Simulation summary

Within DFT (r2SCAN), rhombohedral Sn3PtS7Te in R3m, no. 160 (+3% strain along [0001], no Poisson relaxation) is found to have a hole mass (harmonic mean over directions) of 0.919 m_e, an energy relative to the unstrained cell of 7.107 meV/atom and a uniaxial stress, positive in tension of 3.134 GPa.
Within DFT (r2SCAN), tetragonal LaYO2Te in I4mm, no. 107 (-2.4% (001) biaxial strain) is found to have a hole mass (harmonic mean over directions) of 0.469 m_e, an energy relative to the unstrained cell of 14.68 meV/atom and a mean in-plane stress, positive in tension of -4.874 GPa.
orthorhombic SnO in Pmn21, no. 31 (-1.5% biaxial strain parallel to (100), zero out-of-plane strain) was studied in r2SCAN+rVV10, where its hole mass (harmonic mean over directions) equals 0.759 m_e, its energy relative to the unstrained cell equals 1.766 meV/atom and its mean in-plane stress, positive in tension equals -0.724 GPa.
Within DFT (LDA), tetragonal SrZrO3 (pressurized to 12 GPa) (remark: doubtful) is found to have a hole mass (harmonic mean over directions) of 0.804 m_e.
Within r2SCAN+rVV10, orthorhombic BN in Fmm2, no. 42 ([100], [010] shear strain component = +4.5%) is found to have a hole mass (harmonic mean over directions) of 0.916 m_e, an energy relative to the unstrained cell of 0.733 meV/atom and a shear stress of 0.589 GPa.
trigonal GaSF in P3m1, no. 156 (pressurized to 0.5 GPa) was studied in AK13 (remark: doubtful), where its hole mass (harmonic mean over directions) equals 2.414 m_e.
Within r2SCAN+D3(BJ), triclinic P4SeO7 in P-1, no. 2 (pressurized to 8 GPa) (remark: doubtful) is found to have a hole mass (harmonic mean over directions) of 1.561 m_e.
rhombohedral ZrSHCl in R3m, no. 160 was studied in optB86b-vdW, where its hole mass (harmonic mean over directions) equals 0.868 m_e.